cubic Sr7Cu44As23 (Fm-3m, No. 225); r2SCAN; color coordinate L*: 71; CIELAB red-green coordinate a*: 0.00; CIELAB b*: -4; metric chroma C*ab: 4
orthorhombic Ga2Al (Cmmm, No. 65); r2SCAN; color coordinate L*: 98; CIELAB red-green coordinate a*: 0.00; CIELAB b*: 0.00; metric chroma C*ab: 0.00
tetragonal RhCuZn2 (P4/mmm, No. 123); r2SCAN; color coordinate L*: 76; CIELAB red-green coordinate a*: -2; CIELAB b*: -1; metric chroma C*ab: 2
tetragonal Mg3Ga12Sn (P4/mmm, No. 123); r2SCAN; color coordinate L*: 96; CIELAB red-green coordinate a*: 0.00; CIELAB b*: 0.00; metric chroma C*ab: 0.00
tetragonal MgZr5Ru4 (P4/mmm, No. 123); r2SCAN; color coordinate L*: 77; CIELAB red-green coordinate a*: 1; CIELAB b*: 4; metric chroma C*ab: 5
hexagonal CaMn6P4 (P-6m2, No. 187); r2SCAN; color coordinate L*: 73; CIELAB red-green coordinate a*: -1; CIELAB b*: 4; metric chroma C*ab: 4
hexagonal CaRh2Ga9 (P6/mmm, No. 191); r2SCAN; color coordinate L*: 84; CIELAB red-green coordinate a*: 0.00; CIELAB b*: 0.00; metric chroma C*ab: 0.00
orthorhombic Ca4InSnN2 (Amm2, No. 38); r2SCAN; color coordinate L*: 74; CIELAB red-green coordinate a*: 1; CIELAB b*: 8; metric chroma C*ab: 9
hexagonal ErCuSn (P63/mmc, No. 194); r2SCAN; color coordinate L*: 76; CIELAB red-green coordinate a*: 7; CIELAB b*: 17; metric chroma C*ab: 18
Ni3Pd3Sn2 (Pmmm); r2SCAN; color coordinate L*: 85; CIELAB red-green coordinate a*: -1; CIELAB b*: 7; metric chroma C*ab: 7
tetragonal Ti2VNi9 (P4/mmm, No. 123); r2SCAN; color coordinate L*: 85; CIELAB red-green coordinate a*: 1; CIELAB b*: -2; metric chroma C*ab: 2
cubic Na2ZrOsO6 (Fm-3m, No. 225); r2SCAN; color coordinate L*: 46; CIELAB red-green coordinate a*: -7; CIELAB b*: -20; metric chroma C*ab: 22
Pt5ZnP (P4/mmm); r2SCAN; color coordinate L*: 83; CIELAB red-green coordinate a*: -1; CIELAB b*: -1; metric chroma C*ab: 1
orthorhombic Sr2Ni5Zn5 (Pmmm, No. 47); r2SCAN; color coordinate L*: 80; CIELAB red-green coordinate a*: 3; CIELAB b*: 8; metric chroma C*ab: 8
tetragonal Ta4W3 (I4/mmm, No. 139); r2SCAN; color coordinate L*: 78; CIELAB red-green coordinate a*: 1; CIELAB b*: 2; metric chroma C*ab: 2
tetragonal Ti11Sb5 (I422, No. 97); r2SCAN; color coordinate L*: 75; CIELAB red-green coordinate a*: 5; CIELAB b*: 5; metric chroma C*ab: 7
Y2Co2Ga (Immm); r2SCAN; color coordinate L*: 77; CIELAB red-green coordinate a*: 2; CIELAB b*: 2; metric chroma C*ab: 2
TiCuSi (Pnma); r2SCAN; color coordinate L*: 75; CIELAB red-green coordinate a*: 0.00; CIELAB b*: 4; metric chroma C*ab: 4
monoclinic Sc6As2PS3 (C2/m, No. 12); r2SCAN; color coordinate L*: 59; CIELAB red-green coordinate a*: -2; CIELAB b*: -6; metric chroma C*ab: 6
monoclinic Zr2Au6In (C2/m, No. 12); r2SCAN; color coordinate L*: 78; CIELAB red-green coordinate a*: -1; CIELAB b*: 2; metric chroma C*ab: 2
orthorhombic Ca3Ag3Zn2 (Cmcm, No. 63); r2SCAN; color coordinate L*: 89; CIELAB red-green coordinate a*: -2; CIELAB b*: 1; metric chroma C*ab: 2
tetragonal FeRh4Zn2Ga (P4/mmm, No. 123); r2SCAN; color coordinate L*: 79; CIELAB red-green coordinate a*: -1; CIELAB b*: -1; metric chroma C*ab: 1
Ag2Au9Ga (P4/mmm); r2SCAN; color coordinate L*: 85; CIELAB red-green coordinate a*: 11; CIELAB b*: 16; metric chroma C*ab: 19
orthorhombic niobium monoboride (NbB) (Pnma, No. 62); r2SCAN; color coordinate L*: 77; CIELAB red-green coordinate a*: 2; CIELAB b*: 4; metric chroma C*ab: 4